K2PtC2, thin (11-20)-oriented layer, thickness ≈ 10 Å, indices referred to the ordered cell, Cs substituted for the outermost K by LDA => VBM depth below vacuum 2.2 eV
SnGeTe2 (010) surface (Cm, no. 8), slab thickness = 6.4 Å by GGA-PBEsol => VBM depth below vacuum 4.5 eV
SiGe (11-20) surface (P3m1, no. 156), 4.0 Å thick hydrogen-passivated film by LDA => VBM depth below vacuum 5.1 eV
wurtzite AlN (P63mc), (10-10) surface, 8.1 Å film by PBEsol+D3(BJ) => VBM depth below vacuum 5.7 eV; vs expt.: AlN (P63mc): ionisation energy = 9.5 eV (air-exposed epitaxial film, unchanged after sputter and anneal, synchrotron ARUPS)
zinc-blende indium(III) antimonide (110) surface (F-43m, no. 216), slab thickness = 13.7 Å by HSE => VBM depth below vacuum 4.9 eV; vs expt.: ionisation energy = 4.77 eV (single crystal, (110) face, photoelectric threshold)
rock-salt quicklime (001) surface, slab thickness = 19.4 Å by LDA => VBM depth below vacuum 4.4 eV
alane (010) surface (Pnnm, no. 58), slab thickness = 7.3 Å by r²SCAN (remark: doubtful: the cells may differ in a second way, such as a distortion that only some of them made, so their differences needn't come from the stated change) => VBM depth below vacuum 7.4 eV
Sb4Se3Te3 (P2/m), sheet, 2 layers by LDA => VBM depth below vacuum 5.0 eV